Calculated properties

| crystal | symmetry | theory | energy of formation [eV/atom] |
|---|---|---|---|
| Sc3Cu4Ge2Si2 | Immm | r²SCAN | -0.65 |